Calculated properties

- Sn3SeTe2 (P-3m1): PET-OMAD-S (machine-learned potential) lowest optical phonon frequency at Γ (imaginary shown as negative) 30.15 cm⁻¹